Computed values

When PbBi2Te4 [I-4m2] (at 3 GPa) is calculated with PBEsol, the volume is 33 Å³/atom.
We ran rev-vdW-DF2 on Pb₄SSe₃ [Pmm2] and found that its volume is 29 Å³/atom.
We ran PBEsol on InGaAl₂S₅O [P1] (+1.5% biaxial strain parallel to (001)) and found that its volume is 19 Å³/atom.
When NaLi3H4 [Pmmm] is calculated with LDA, the volume is 9 Å³/atom.
When MnFe₂Ni₉ [Cmmm] (-0.5% biaxial strain parallel to (001)) is calculated with MEAM (force field), the volume is 11 Å³/atom.
When La₂Bi [I4/mmm] is calculated with PBEsol, the volume is 33 Å³/atom.
We ran MACE-MPA-0 (machine-learned potential) on Ti₄In₂CN [P-3m1] ([11-20] axis strained uniaxially by +3%) and found that its volume is 15 Å³/atom.
We ran MACE-MPA-0 (machine-learned potential) on Sr₂TiGeO₆ [Fm-3m] (under 5 GPa) and found that its volume is 11 Å³/atom.